Computed values

When a Pca2_1 ZrO₂ (101) slab in vacuum (8 cation layers) (polar axis c, 1×2 cell, with 1 × (OH⁻ added on the positive face and H⁺ added on the negative face) per 74 Å² cell) is calculated with one-shot HSE06 on r2SCAN+rVV10 orbitals and geometries (remark: not checked against measurements; includes the effect of the field from its faces' net charge), the slab energy in excess of the bulk crystal and free H₂O at 0 K, divided by the total area of both surfaces is 1.406 J/m^2, the total energy referenced to the bulk monoclinic (P21/c) crystal and isolated H₂O molecules at T = 0 K is 469.3 meV per cation and the H₂O adsorption energy per pair of charges placed on the faces, relative to the clean slab (negative if exothermic) is -3.460 eV.
When Fe in an interstitial position in Si (silicon) (charge +1, spin 3/2, about C3v symmetry, nucleus: Si with 4 Si at 2.33 to 2.39 Å and 1 Fe at 2.47 Å, 2.47 Å from the atom with the most spin) is calculated with PBEsol on HSE06 geometries, the integrated spin magnetization in the atom's Voronoi volume is 0.054 electrons.
We ran r2SCAN+rVV10 on the reaction Si-O + HF → Si-F + H-O of one molecule with one Si-O bond in amorphous SiO₂ (low density) (at one 1.61 Å bond picked as typical, with the attacked Si bonded to 4 O, and the leaving O to 2 Si at an angle of 146° to the bond) (remark: this method missed its lab check on reaction energies; the glass is a bond-switching model; the attacked bond doesn't fully break) and found that its Δ_rE relative to the infinitely separated molecule and glass, negative if exoergic is 0.19 eV.
When c-Si (Fd-3m) at a substitutional As doping level of 7.7×10²⁰ cm⁻³ (atomic fraction 1.56%) (periodic array of neutral dopants, at the undoped r2SCAN lattice, no spin-orbit coupling) is calculated with LAK on r2SCAN geometries (remark: the same calculation in HSE06 missed its lab check), the calculated band gap change of the undoped host at the same electron concentration in a jellium background is -0.004 eV, the electron effective mass from the plasma frequency (undoped host in jellium, same n) is 0.375 mₑ and the bare plasma frequency ω_p of the dopant-free host with equally many electrons in jellium is 1.69 eV.
When the surface step MoCl₅* + SiCl₃* → MoCl₄* + SiCl₄* on the silicon-terminated (112) face of tetragonal MoSi₂ is calculated with optB88-vdW//rev-vdW-DF2 (remark: this method puts whole depositions too far uphill), the reaction energy with each species adsorbed separately is 0.88 eV.
When the reaction CH2C(C)CH* + O* → CH2C(C)C* + OH* on Ru(0001) is calculated with r2SCAN+rVV10//rev-vdW-DF2 (remark: the same calculation in rev-vdW-DF2 missed its lab check), the activation energy relative to the separately adsorbed reactants is 1.95 eV.
When Si_C near the interface of SiO₂ with the polar (0001) and (000-1) faces of 4H-SiC (0.4 Å into the 4H-SiC from interface 2, the C face, (000-1), of 4H-SiC against SiO2, at a site bonded to 4 Si) is calculated with hybrid DFT (HSE06) (remark: one site in one model; one charge is only metastable; includes a wider rearrangement of the stack; not converged with the cell's size; this method missed its lab check; includes rebonding), the ΔQ (0/-2) is 11.4 amu^½ Å.
When AlN(10-10), with one NH2 on each top Al and one H on each top N, after replacing 1.1 NH2 per nm² by F (0.93 nm² cell) is calculated with r2SCAN+rVV10, the shift of the vacuum level from the unmodified surface, relative to the potential deep in the slab is 0.27 eV.
When an In atom (bonded to 6 O; 3.69 Å from the defect) at an O vacancy holding two H (charge +2; as one H on metal and a hydroxyl; the missing O was bonded to 1 In, 1 Ga and 2 Zn; nearest metals Ga at 1.8 Å, Zn at 2.1 Å, In at 2.3 Å, Zn at 2.5 Å and Zn at 3.3 Å) in a-InGaZnO₄ model prepared by cooling at 270 K/ps is calculated with DFT (r2SCAN) (remark: not checked against measurements; a learned potential made the glass; without the cell's charged background, about 0.2 eV higher per unit of positive charge; with the core hole its sign may differ), the In 1s binding energy shift in the initial-state approximation, relative to the In mean in the pristine film is 0.36 eV and the initial-state In 1s core-level shift (CLS) from the same atom's binding energy in the pristine structure is 0.49 eV.
We ran optB88-vdW on rev-vdW-DF2 geometries on an ordered monolayer of the amine C8H19N (R-NH2 → RNH2*, R = octyl) on pristine Cu(111) (3.64 molecules per nm², 1 per cell) (remark: not checked against measurements; noisy by about 0.05 eV) and found that its WF of the uncoated surface is 5.08 eV.
When the neutral Cl-loss channel leading to rearranged Zr(SiCl₃)Cl₂⁻ in gas-phase DEA to Zr(SiCl₃)Cl₃ is calculated with B2GP-PLYP-D3(BJ)//ωB97X-D3(BJ) (remark: not checked against measurements), the minimum energy thermochemically required for the reaction at 0 K is 0.78 eV.
We ran HSE06-D3//r2SCAN+rVV10 on NMe3 adsorbed on a free monolayer of MoS2 (coverage 0.72 per nm², intact) (remark: not checked against measurements) and found that its adsorption energy, negative when adsorption is favourable is -0.58 eV.
When CH₃N(CH)NH₂* dissociation into CH₃NCH* and NH₂* on Rh(111) is calculated with harmonic transition-state theory on rev-vdW-DF2 (remark: this method missed its lab check on barriers), the log₁₀ of the forward rate constant k_f (s⁻¹) at 200 °C is 11.3, the log₁₀ of the forward rate constant k_f (s⁻¹) at 300 °C is 11.7, the log₁₀ of the forward rate constant k_f (s⁻¹) at 400 °C is 12.0 and the log10 of the reverse rate constant in s⁻¹ at 300 °C, per site at unit coverages is -1.0.
We ran rev-vdW-DF2//r2SCAN+rVV10 on the reaction H* + H* → H2(g) (recombinative desorption) at neighbouring atoms of two dimers in one row (Si-H and Si-H) on H-passivated Si(001) (2×1) in which the first atom's dimer partner is one Ga atom (no H on Ga, 2.36 nm² cell) (remark: not checked against measurements) and found that its net reaction energy to the desorbed, separated products is 2.19 eV, its surface reaction energy excluding product desorption is 2.10 eV and its desorption energy of the gaseous product is 0.08 eV.
We ran DLPNO-CCSD(T)/CBS//B3LYP-D4 plus ωB97M-V/SMD solvation on aqueous-phase Si–N bond breaking by HF in silicon nitride modeled by the Si(NH₂)(OH)₂-NH₂ cluster (3 further explicit waters, etchant at 1 mol/L, associative path) (remark: this method missed its lab check; ωB97M-V's Si-N barriers are far below those from measured etch rates) and found that its activation free energy at 25 °C (largest rise from the reactants or any earlier minimum) is 27.3 kJ/mol and its base-10 logarithm of the per-bond Eyring rate in s⁻¹ at 25 °C and an etchant concentration of 1 mol L⁻¹ is 8.0.
We ran rev-vdW-DF2//r2SCAN+rVV10 on the reaction [C5H14NSi]* + Mo(NtBu)2(NMe2)2 → NMe2* + [C5H14NSi]Mo(NtBu)2(NMe2)* (Mo(NtBu)2(NMe2)2 = bis(tert-butylimido)bis(dimethylamido)molybdenum) at a full inhibitor layer of (dimethylamino)trimethylsilane (bound by SiMe3(NMe2) → SiC5H14N* + ½ H2; 2.0 per nm²) on bare W(110) surface (1.48 nm² cell) (remark: not checked against measurements) and found that its TS energy relative to separated reactants is 1.74 eV and its reaction energy from the separated reactants to the adsorbed products is 0.24 eV.
When hydrolytic cleavage of the indium–antimony bond of the InSb model compound In(OH)₂(H₂O)-SbH₂ by H2O in an aqueous medium (3 further explicit waters, in pure water, hydrolysis) is calculated with ωB97M-V/SMD//B3LYP-D4 (remark: this method missed its lab check; the change with temperature is unreliable; the metal has fewer neighbors than in many solids, so may react far more easily than its film; the metal may hold too few waters; ωB97M-V's barriers on metals are below measured ones), the activation free energy at 80 °C (largest rise from the reactants or any earlier minimum) is 136.6 kJ/mol, the log10 of the per-bond transition state theory rate in s⁻¹ at 80 °C in pure H2O is -7.3, the activation free energy at 160 °C (largest rise from the reactants or any earlier minimum) is 151.7 kJ/mol and the log10 of the per-bond transition state theory rate in s⁻¹ at 160 °C in pure H2O is -5.3.
We ran PBE0-D3(BJ)/SMD//B3LYP-D4 with no outer waters on the aqueous conversion of [MoO(OH)5]²⁻ (distorted octahedral, doublet) to [MoO2(OH)3]²⁻ (trigonal bipyramidal, doublet) (balanced by liquid water) (remark: not checked against measurements) and found that its standard-state Gibbs free energy change (25 °C) is -18.6 kJ/mol.
We ran LC-ωPBE-D3(BJ)/SMD//B3LYP-D4 on the aqueous cleavage of the Y-O bond of Y(OH)2(H2O)-OY(OH)2(H2O) (a cluster model of Y2O3) by H2O2 (keeping its O-O bond) (3 further explicit waters, etchant at 1 mol/L, a path on which the metal first binds the new group) (remark: this method missed its lab check; includes the metal's uptake of water; the metal may hold too few waters; forms with a further bridge, which can be much lower, were left out) and found that its Gibbs energy ΔG of the post-reactive complex relative to the reactants at infinite separation (25 °C) is -41.4 kJ/mol.
We ran RPBE on r2SCAN geometries on interstitial He at the intrinsic stacking fault on (111) in Pt (space group Fm-3m) (remark: not checked against measurements; may be too low, as whole planes slid) and found that its segregation energy for the most stable site in the planar fault, with negative values meaning binding is -0.948 eV.
When the reaction N-[C3H7Cl2Si]* + HfCp(NMe2)3 → N-Hf(C5H5)(NMe2)2* + [C3H7Cl2Si]NMe2 (HfCp(NMe2)3 = (cyclopentadienyl)tris(dimethylamido)hafnium) at a full inhibitor layer of trichloro(propyl)silane (bound by Si(nPr)Cl3 + H* → SiC3H7Cl2* + HCl; 2.6 per nm²) on non-crystalline Si₃N₄ with 4.3 surface NH₂ and 4.3 surface NH per square nanometer (1.16 nm² cell, gas at 10 Pa) is calculated with transition-state theory on r2SCAN+rVV10 (remark: not checked against measurements; from a constrained structure, not a true saddle; its edge-sharing tetrahedra may be unusually reactive; one patch of a glass that a learned potential made; the slab has a lower form; with estimated vibrations), the log₁₀ of the Arrhenius prefactor for the surface reaction starting from the adsorbed state, in s⁻¹, at 250 °C is 11.0 and the log10 of the forward rate constant from the adsorbed state (s⁻¹) at 250 °C is -58.5.
When the reaction MoCp2Cl2* + Al(CH3)3* → MoCp2Cl* + Al(CH3)3Cl* on Mo(110) is calculated with harmonic transition-state theory on RPBE//rev-vdW-DF2 (remark: the barrier may be far too high, as the path may not begin at the reactant's lowest pose; DFT didn't follow the whole path), the log10(k_f/s⁻¹) at 200 °C, per site at unit coverages is 3.3, the log10(k_f/s⁻¹) at 300 °C, per site at unit coverages is 4.9 and the log10(k_f/s⁻¹) at 400 °C, per site at unit coverages is 6.0.
When the dissociation of adsorbed CH₃NH₂ into adsorbed CH₂NH₂ and H on Ni/Si-terminated NiSi(010) (b < a < c setting) is calculated with optB88-vdW//rev-vdW-DF2 (remark: the same calculation in rev-vdW-DF2 missed its lab check), the activation energy from the adsorbed reactant is 1.45 eV and the E_TS relative to the gas-phase reactant is 0.04 eV.
When the gas-phase dissociative ionization e⁻ + GeMe(CF3) → Ge(CF3)⁺ (rearranged) + CH3 + 2 e⁻ is calculated with CCSD(T)//ωB97X-D3(BJ) (remark: not checked against measurements), the minimum energy thermochemically required for the reaction at 0 K is 10.12 eV.
When TiN (space group Fm-3m) (under a constant hydrostatic pressure of 4 GPa, in shear on (110) along [1-10], other stresses relaxed, stress and strain counted from the hydrostatic state) is calculated with DFT (r2SCAN) (remark: past the first instability in r2SCAN), the change in volume when sheared to 14% strain is 3.0 %, the change in volume when sheared to 17.5% strain is 4.5 %, the change in volume when sheared to 21% strain is 6.2 %, the change in volume when sheared to 24.5% strain is 8.1 % and the change in volume when sheared to 28% strain is 10.0 %.
We ran DFT (r2SCAN) on a Zn atom (bonded to 4 O; 3.46 Å from the defect) at interstitial H (charge -1; as H on metal; nearest metals Zn at 1.6 Å, In at 2.0 Å, Zn at 2.8 Å, Zn at 3.5 Å and Zn at 3.6 Å) in amorphous 2:1:2 indium-gallium-zinc oxide (remark: such values missed their lab check; a learned potential made the glass; usually not the lowest form at this charge) and found that its C_Q (e²qQ/h) of ⁶⁷Zn is 19.5 MHz and its quadrupolar asymmetry parameter η_Q is 0.74.
When a single Al adatom at an In-substituted B-type step of Al(111), with every second edge atom replaced by In is calculated with transition-state theory on PBEsol with r2SCAN+rVV10's prefactor (remark: the same calculation in r2SCAN+rVV10 missed its lab check on barriers; the adatom is metastable, as it's lower once it enters or rearranges the surface; the added element's arrangement is assumed), the jump rate per path parallel to the step at its foot, 25 °C is 8e+07 s⁻¹, the jump rate per path parallel to the step at its foot, 100 °C is 7e+08 s⁻¹, the jump rate per path parallel to the step at its foot, 250 °C is 8.3e+09 s⁻¹ and the jump rate per path parallel to the step at its foot, 400 °C is 3.3e+10 s⁻¹.
When Mo on Al's site at the antiphase boundary on (112) in NiAl (nickel monoaluminide) (space group Pm3̄m) (with a shift of 1/2[11-1]) is calculated with PBEsol on r2SCAN geometries (remark: not checked against measurements), the ΔE_seg (site adjacent to the fault plane, nearest position, negative = segregation favored) is -0.678 eV.
When wurtzite GaN containing 33.3 at.% indium relative to total cations ((0001) film at -3% biaxial strain, one quasi-random Ga32In16N48 cell) is calculated with DFT (LDA) (remark: not checked against measurements), the unit-cell dimension a is 3.170 Å and the lattice constant c is 5.410 Å.
When C on the O site in monoclinic hafnium oxide (threefold O site, charge -2, no free-carrier scattering, 1e20 defects/cm³, averaged over directions) is calculated with r2SCAN + T-matrix and Boltzmann transport (remark: this method missed its lab check on dopants that give free carriers; the defect's scattering is probably a little low; the host's anharmonic force constants fit less well than usual), the LTC at room temperature with the defect modelled solely by changes in interatomic force constants is 11.0 W/m·K.
When the reaction AlBr* + F* + SiBr4(g) → AlBr2* + SiFBr3(g) at a top Al atom (originally bonded to 5 F) on α-AlF₃(011̄2) at the pentacoordinated surface site (1.92 nm² cell) is calculated with ωB97M-V//r2SCAN+rVV10 (remark: not checked against measurements; a state may be metastable), the energy of reaction for ligand uptake is -0.01 eV.
We ran LAK on r2SCAN geometries on F-43m SiGe containing 7.3×10²⁰ cm⁻³ of P_Si defects (3.12% of Si sites) (ordered alloy, periodic array of neutral dopants, at the undoped r2SCAN lattice, no spin-orbit coupling) (remark: not checked against measurements) and found that its rms electron–impurity matrix element times supercell volume at momentum transfer 0.57 Å⁻¹, 0.04 eV from the band edge is 10 eV Å³.